Computed values

DFT (r2SCAN) predicts that Mo2Co in #140 has an elastic constant C33 of 459.0 GPa, an elastic constant C44 of 135.3 GPa, a Poisson's ratio (Hill average) of 0.313, a longitudinal speed of sound in a polycrystal of 6.614 km/s, a transverse speed of sound in a polycrystal of 3.452 km/s and an elastic Debye temperature of 479.0 K.

hybrid DFT (HSE06) gives KYbS2 in #194 an elastic constant C33 of 86.31 GPa, an elastic constant C44 of 25.89 GPa, a Poisson's ratio (Hill average) of 0.235, a longitudinal speed of sound in a polycrystal of 4.402 km/s, a transverse speed of sound in a polycrystal of 2.590 km/s and an elastic Debye temperature of 292.8 K.

DFT-PBEsol gives Zr2Ir3CuSi4 in #115 an elastic constant C33 of 253.3 GPa, an elastic constant C44 of 71.36 GPa, a Poisson's ratio (Hill average) of 0.403, a longitudinal speed of sound in a polycrystal of 5.058 km/s, a transverse speed of sound in a polycrystal of 2.043 km/s and an elastic Debye temperature of 277.1 K.

DFT (r2SCAN) gives Nb2Mo5 in #139 an elastic constant C33 of 433.6 GPa, an elastic constant C44 of 85.79 GPa, a Poisson's ratio (Hill average) of 0.312, a longitudinal speed of sound in a polycrystal of 6.288 km/s, a transverse speed of sound in a polycrystal of 3.289 km/s and an elastic Debye temperature of 432.6 K.

DFT-PBEsol predicts that MgCdY6Al4 in #123 has an elastic constant C33 of 75.56 GPa, an elastic constant C44 of 63.64 GPa, a Poisson's ratio (Hill average) of 0.274, a longitudinal speed of sound in a polycrystal of 4.831 km/s, a transverse speed of sound in a polycrystal of 2.697 km/s and an elastic Debye temperature of 311.4 K.

DFT-PBEsol gives Ru2NiGeSi2 in P4/mmm an elastic constant C33 of 398.3 GPa, an elastic constant C44 of 77.92 GPa, a Poisson's ratio (Hill average) of 0.340, a longitudinal speed of sound in a polycrystal of 6.301 km/s, a transverse speed of sound in a polycrystal of 3.106 km/s and an elastic Debye temperature of 449.7 K.

DFT-PBEsol predicts that LiIrSn2O6 in #146 has an elastic constant C33 of 152.8 GPa, an elastic constant C44 of 75.88 GPa, a Poisson's ratio (Hill average) of 0.289, a longitudinal speed of sound in a polycrystal of 5.196 km/s, a transverse speed of sound in a polycrystal of 2.829 km/s and an elastic Debye temperature of 418.2 K.

DFT (r2SCAN) gives SrAgAl in #189 an elastic constant C33 of 92.39 GPa, an elastic constant C44 of 32.16 GPa, a Poisson's ratio (Hill average) of 0.284, a longitudinal speed of sound in a polycrystal of 3.873 km/s, a transverse speed of sound in a polycrystal of 2.126 km/s and an elastic Debye temperature of 241.6 K.

DFT-PBEsol gives Pt2Ni3Pb4 in #156 an elastic constant C33 of 218.4 GPa, an elastic constant C44 of 41.87 GPa, a Poisson's ratio (Hill average) of 0.345, a longitudinal speed of sound in a polycrystal of 3.535 km/s, a transverse speed of sound in a polycrystal of 1.721 km/s and an elastic Debye temperature of 217.0 K.

rVV10 gives Ag2IrBr6 in #148 (fixed Ag2IrCl6 cell) an elastic constant C33 of 84.32 GPa, an elastic constant C44 of 26.04 GPa and a Poisson's ratio (Hill average) of 0.394.

DFT (r2SCAN) gives Zr6SiP2 in #189 an elastic constant C33 of 229.6 GPa, an elastic constant C44 of 90.44 GPa, a Poisson's ratio (Hill average) of 0.259, a longitudinal speed of sound in a polycrystal of 6.328 km/s, a transverse speed of sound in a polycrystal of 3.609 km/s and an elastic Debye temperature of 447.0 K.

hybrid DFT (HSE06) predicts that TiVInC in #186 has an elastic constant C33 of 285.5 GPa, an elastic constant C44 of 103.2 GPa, a Poisson's ratio (Hill average) of 0.197, a longitudinal speed of sound in a polycrystal of 6.666 km/s, a transverse speed of sound in a polycrystal of 4.094 km/s and an elastic Debye temperature of 558.8 K.

DFT-PBEsol predicts that nickel monotelluride in #87 has an elastic constant C33 of 180.4 GPa, an elastic constant C44 of 40.30 GPa, a Poisson's ratio (Hill average) of 0.369, a longitudinal speed of sound in a polycrystal of 3.907 km/s, a transverse speed of sound in a polycrystal of 1.781 km/s and an elastic Debye temperature of 222.6 K.

DFT (r2SCAN) gives CrW3C2N2 in #156 an elastic constant C33 of 849.2 GPa, an elastic constant C44 of 263.0 GPa, a Poisson's ratio (Hill average) of 0.221, a longitudinal speed of sound in a polycrystal of 7.258 km/s, a transverse speed of sound in a polycrystal of 4.344 km/s and an elastic Debye temperature of 669.7 K.

hybrid DFT (HSE06) gives Hf3B2 in #127 an elastic constant C33 of 249.9 GPa, an elastic constant C44 of 130.2 GPa, a Poisson's ratio (Hill average) of 0.262, a longitudinal speed of sound in a polycrystal of 4.806 km/s, a transverse speed of sound in a polycrystal of 2.731 km/s and an elastic Debye temperature of 369.4 K.

DFT (r2SCAN) gives Y4PdCu2Zn in #166 an elastic constant C33 of 127.8 GPa, an elastic constant C44 of 36.94 GPa, a Poisson's ratio (Hill average) of 0.296, a longitudinal speed of sound in a polycrystal of 4.456 km/s, a transverse speed of sound in a polycrystal of 2.400 km/s and an elastic Debye temperature of 287.3 K.

DFT-PBEsol predicts that Nb7Sn in #139 has an elastic constant C33 of 228.3 GPa, an elastic constant C44 of 35.86 GPa, a Poisson's ratio (Hill average) of 0.384, a longitudinal speed of sound in a polycrystal of 5.114 km/s, a transverse speed of sound in a polycrystal of 2.219 km/s and an elastic Debye temperature of 284.8 K.

DFT-PBEsol gives Al2SbBi in #115 an elastic constant C33 of 71.92 GPa, an elastic constant C44 of 33.00 GPa, a Poisson's ratio (Hill average) of 0.274, a longitudinal speed of sound in a polycrystal of 3.983 km/s, a transverse speed of sound in a polycrystal of 2.223 km/s and an elastic Debye temperature of 235.6 K.

DFT-PBEsol predicts that Hf6Zn7 in #166 has an elastic constant C33 of 198.4 GPa, an elastic constant C44 of 58.13 GPa, a Poisson's ratio (Hill average) of 0.284, a longitudinal speed of sound in a polycrystal of 4.169 km/s, a transverse speed of sound in a polycrystal of 2.291 km/s and an elastic Debye temperature of 296.8 K.

DFT-PBEsol predicts that BaAu3Si in #129 has an elastic constant C33 of 125.5 GPa, an elastic constant C44 of 34.21 GPa, a Poisson's ratio (Hill average) of 0.373, a longitudinal speed of sound in a polycrystal of 3.201 km/s, a transverse speed of sound in a polycrystal of 1.439 km/s and an elastic Debye temperature of 172.4 K.

DFT (r2SCAN) gives HgTa2O6 in #136 an elastic constant C33 of 327.4 GPa, an elastic constant C44 of 46.76 GPa, a Poisson's ratio (Hill average) of 0.352, a longitudinal speed of sound in a polycrystal of 5.506 km/s, a transverse speed of sound in a polycrystal of 2.634 km/s and an elastic Debye temperature of 376.8 K.

DFT-PBEsol predicts that WMo5N3 in #156 has an elastic constant C33 of 544.8 GPa, an elastic constant C44 of 127.4 GPa, a Poisson's ratio (Hill average) of 0.347, a longitudinal speed of sound in a polycrystal of 6.667 km/s, a transverse speed of sound in a polycrystal of 3.223 km/s and an elastic Debye temperature of 474.1 K.

HSEsol gives Sc4RuCo in #97 (under an applied pressure of 4 GPa) an elastic constant C33 of 223.7 GPa, an elastic constant C44 of 3.42 GPa, a Poisson's ratio (Hill average) of 0.415, a longitudinal speed of sound in a polycrystal of 5.270 km/s, a transverse speed of sound in a polycrystal of 2.004 km/s and an elastic Debye temperature of 258.2 K.

DFT (LDA) predicts that RbLiZnTe2 in #119 has an elastic constant C33 of 47.16 GPa, an elastic constant C44 of 15.79 GPa, a Poisson's ratio (Hill average) of 0.266, a longitudinal speed of sound in a polycrystal of 3.268 km/s, a transverse speed of sound in a polycrystal of 1.846 km/s and an elastic Debye temperature of 204.1 K.